{"compound": "Mg3Pd2AuH3", "space_group": "Pmmm", "method": "PBE", "net magnetic moment μ [Bohr magnetons per atom]": 0.00}
{"compound": "RbInTe2", "space_group": "I4/mcm", "method": "HSE06", "theoretical band-gap energy [eV]": 1.84}
{"compound": "RaAcPt2", "space_group": "P2_1/m", "method": "anisotropic Eliashberg theory in r2SCAN", "anisotropic Eliashberg Tc (r2SCAN) [K]": 0.0}
{"compound": "NbO2I", "space_group": "P2_1/m", "method": "r2SCAN+rVV10", "remark": "without LO-TO splitting", "highest phonon wavenumber at q = 0 (without LO–TO splitting) [cm^-1]": 765}